Ti2CN (space group I41/amd), O trapped at a vacancy of Ti, O next to 5 Ti, host C displaced off the lattice sites / DFT-r2SCAN / minimum O-Ti distance 2.11 Å / O–vacancy distance (vacancy on the nearest ideal C site) 0.10 Å / separation between the oxygen atom and the closest vacant titanium lattice site 2.2 Å